Compound  Symmetry  Case  experiment  Method  Polycrystalline shear wave velocity [km/s]  θ$_D$ from the mean sound velocity [K]
SiGe3O8  Immm  -  -  PBEsol  5.061  803.5
zinc-blende CdS  F-43m  -  CdS (wurtzite, P63mc): transverse speed of sound 1.84 km/s, Debye temperature 215 K (calorimetric, low-temperature limit)  PBEsol  1.904  219.0
InAl2P2N  I-4m2  -  -  PBEsol  3.387  432.9
tetragonal PbCaTe$_2$  P4/mmm, tetragonal  -  -  PET-OMAD-S (machine-learned potential)  1.841  191.2
YZrB4  Pmmm  -  -  PET-OMAD-S (machine-learned potential)  5.618  828.4
trigonal ordered Sc$_{0.5}$Al$_{0.5}$N  P3m1, trigonal  +1.6% biaxial strain in the (0001) plane  -  PBEsol  3.927  568.9
TaNb3P4  C2  -  -  PET-OMAD-S (machine-learned potential)  3.532  469.2
cubic Pd$_3$AgMg$_4$Sb$_4$  P-43m, cubic  -  -  PET-OMAD-S (machine-learned potential)  2.027  245.7
InGaAlP3  P3m1  -  -  r2SCAN+D3(BJ)  3.454  408.9
Sc2TiB6  R-3m  -  -  PET-OMAD-S (machine-learned potential)  7.073  1097
tetragonal ordered Al$_{0.5}$Ga$_{0.5}$P  P-4m2, tetragonal  -  -  PBEsol  3.891  472.1
NbMo  Pm-3m  -  Nb0.5Mo0.5 (alloy, bcc, Im-3m): Debye temperature 380 K (calorimetric)  PET-OMAD-S (machine-learned potential)  2.429  321.6
L10 PdAg  -  -  -  PET-OMAD-S (machine-learned potential)  2.044  274.6
cubic Ca$_4$SeO$_3$  Pm-3m, cubic  -  -  LDA  4.161  539.3
tetragonal ordered ScAs$_{0.5}$P$_{0.5}$  P4/mmm, tetragonal  -  -  LDA  3.825  477.8
tetragonal PtRh  P4/mmm, tetragonal  -  -  PET-OMAD-S (machine-learned potential)  2.700  371.0